First-principles data

Compound; Symmetry; Functional; Remark; Energy of mixing ΔE_mix (reference states: Pb₅S₂Se₃ and Sn₅S₂Se₃, both in space group Immm) [meV/atom]
orthorhombic Pb₂Sn₃S₂Se₃; Imm2, #44; DFT-LDA; doubtful: it includes the strain energy of another functional's geometry; 11.25
orthorhombic Pb₄SnS₂Se₃; Imm2, #44; r²SCAN; doubtful: the cell and its end members may not have kept one structure; 5.383